DFT results

| Crystal | Space group | Case | Functional | Result |
|---|---|---|---|---|
| Al1 N1 Ti2 | P6_3/mmc, No. 194 | - | WC | electronic density of states near the Fermi level (within about 0.4 eV) 0.446 states/eV per atom |
| B1 Ga1 La1 Ni3 | P-31m, No. 162 | - | DFT-r2SCAN | electronic density of states near the Fermi level (within about 0.4 eV) 0.609 states/eV per atom |
| Cu1 P1 Sr1 | P-6m2, No. 187 | La replacing Sr, 1 in 8 | DFT-r2SCAN | electronic density of states near the Fermi level (within about 0.4 eV) 0.271 states/eV per atom |
| ScRh2PtB | P2/m | Ag substituting for Pt, 1 in 6 | DFT-HSE06 | electronic density of states near the Fermi level (within about 0.4 eV) 0.225 states/eV per atom |
| Ir3 Ni4 Pt1 Si8 | Pm, No. 6 | neutral Ni interstitial, 32-atom cell | OFR2 | electronic density of states near the Fermi level (within about 0.4 eV) 0.251 states/eV per atom |
| Ir | - | substitutional Er atom, 1 in 27 | DFT-HSE06 | electronic density of states near the Fermi level (within about 0.4 eV) 0.702 states/eV per atom; spin polarization near E_F 1.93 %; highest spin moment of any atom 2.976 Bohr magnetons |
| Ti4MoRh11 | Ama2 | far pair | DFT-HSE06 | electronic density of states near the Fermi level (within about 0.4 eV) 0.612 states/eV per atom |
| Co2AlSi2 | P-3m1 | Pt substituting for Al, 1 in 6 | BLYP | electronic density of states near the Fermi level (within about 0.4 eV) 0.447 states/eV per atom |